DFT results

compound	symmetry	theory	computed offset of the absorption onset above the band gap [eV]	direct-transition absorption onset at α = 10 × 10⁴ cm⁻¹ [eV]	direct optical absorption coefficient α at λ = 589 nm [per μm]	photovoltaic efficiency limit of a 0.5 μm film from direct optical transitions [%]
Ba₂InAsO	P2₁/m, no. 11	r²SCAN+rVV10 shifted to the HSE06 gap	0.21	1.70	17	25.4
CsNa₂HgF₆	C2/m, no. 12	r²SCAN shifted to the HSE06 gap	0.01	2.70	0.024	16.3
SbSeBr	Pnma, no. 62	r²SCAN+rVV10 shifted to the HSE06 gap	0.37	2.72	0.00	14.6
Rb₃Sc₂UTe₆	C2/m, no. 12	r²SCAN+rVV10 shifted to the HSE06 gap	0.07	1.46	4.2	25.9
Bi₂O₂Se	I4/mmm, no. 139	r²SCAN shifted to the HSE06 gap+SOC	0.81	1.94	16	11.7
K₆Fe₃Br₁₄	P1, no. 1	r²SCAN+U+rVV10 shifted to the HSE06 gap	1.04	3.07	0.00	6.1
Tl₂TcI₄Br₂	C2/m, no. 12	r²SCAN+rVV10 shifted to the HSE06 gap	0.32	2.21	4.2	21.1
Ca₂AlWO₆	P2₁/c, no. 14	r²SCAN+U shifted to the HSE06 gap	0.26	1.92	7.8	15.4
RbK2PtO2	Pnnm	r²SCAN shifted to the HSE06 gap	0.04	4.18	0.00	9.1
AgIn₅Te₈	P4̄2m, no. 111	r²SCAN+rVV10 shifted to the HSE06 gap	0.09	2.20	9.8	29.7
TlRuCl₆	C2/c, no. 15	r²SCAN+rVV10 shifted to the HSE06 gap	0.02	0.85	25	20.5
MgRu₂O₈	P1, no. 1	r²SCAN+rVV10 shifted to the HSE06 gap	0.04	0.65	0.00	8.5
RhNbO₄	P2/c, no. 13	r²SCAN shifted to the HSE06 gap	0.52	2.72	0.00	10.2
Y₂NpO₆	Immm, no. 71	r²SCAN shifted to the HSE06 gap	0.26	2.61	0.00	9.6
MgHgSe₂	P3m1, no. 156	r²SCAN+rVV10 shifted to the HSE06 gap	0.03	2.41	7.8	31.9
Mg₃Zr₂TiN₆	C2/m, no. 12	r²SCAN shifted to the HSE06 gap	1.12	3.06	0.17	7.6
BaSr₂As₂	P3̄m1, no. 164	r²SCAN+rVV10 shifted to the HSE06 gap	0.14	2.51	0.00	17.7
Cs2K3CuSb2	R-3m	r²SCAN+rVV10 shifted to the HSE06 gap	0.42	2.29	0.49	16.4
Ba3UN4	Fmm2	r²SCAN shifted to the HSE06 gap	0.42	2.74	0.51	17.3
Al₂TeSe₄	I4/m, no. 87	r²SCAN+rVV10 shifted to the HSE06 gap	0.39	2.78	0.00	9.0
LiBaCeTe₃	Cmcm, no. 63	r²SCAN+rVV10 shifted to the HSE06 gap	1.34	3.37	0.075	4.3
Ge₃SiTe₄	Pmn2₁, no. 31	r²SCAN+rVV10 shifted to the HSE06 gap	0.07	0.74	120	13.6
Y₃AsS₆	Cmc2₁, no. 36	r²SCAN shifted to the HSE06 gap	0.14	2.75	0.00	10.0
Rb₂KUSe₄	P2/m, no. 10	r²SCAN+rVV10 shifted to the HSE06 gap	0.32	2.55	3.1	18.9
C₇H₈AgN₃O₄	P1̄, no. 2	r²SCAN+rVV10 shifted to the HSE06 gap	0.00	2.57	0.00	12.1
AgNbTeO₆	P3̄1c, no. 163	r²SCAN shifted to the HSE06 gap	0.21	3.88	0.00	14.5
Sr2LaPaN4	P2/m	r²SCAN shifted to the HSE06 gap	0.31	2.65	1.7	18.8
Sr2WN3	P-1	r²SCAN shifted to the HSE06 gap	0.15	2.55	2.6	23.4
BaSrSn	Pnma, no. 62	r²SCAN shifted to the HSE06 gap	0.24	1.15	62	6.0
NaYCd₂O₄	I4/mmm, no. 139	r²SCAN shifted to the HSE06 gap	0.99	4.17	0.00	3.2
NaTl₂In₃Br₆	C2/m, no. 12	r²SCAN+rVV10 shifted to the HSE06 gap	0.04	3.15	0.00	12.5
GdNpPO	Pmc21	r²SCAN shifted to the HSE06 gap	0.13	0.90	37	10.5